Ti5Re4Zn [R-3m, #166]
functional: r2SCAN
shear modulus: 74 GPa
Young's modulus (Y): 197 GPa

Cu4ZnAl5 [P-3m1, #164], (01-12)-oriented surface
functional: r2SCAN
surface formation energy: 1.22 J/m²

Pr2Pa2O7 [Fd-3m], neutral O vacancy
functional: r2SCAN
remark: 4f moments left out
total magnetic moment difference (cell with one vacancy minus perfect cell): 0.00 μ_B

Cs2RuO4 (cesium ruthenate) [Pnma, #62]
functional: HSE06
calculated band gap: 2.70 eV

Rb3InSb2 [Ibam]
functional: r2SCAN+rVV10
shear modulus: 7 GPa
Young's modulus (Y): 18 GPa

Hf2Cu2Ga3 [Cmcm, #63]
functional: r2SCAN
V/N: 15.9 Å3/atom

ZnBe3Se4 [P-43m, #215], Tl_{Zn} center
functional: r2SCAN, against HSE06's band edges
depth of the donor charge transition level from the CBM: 1.22 eV
acceptor ionization energy: 2.84 eV
depth ΔE of the deepest defect level from the closer of Ec and Ev: 1.22 eV

ordered CoGa0.5Al0.5 [P4/mmm, #123]
functional: r2SCAN
shear modulus: 108 GPa
Young's modulus (Y): 271 GPa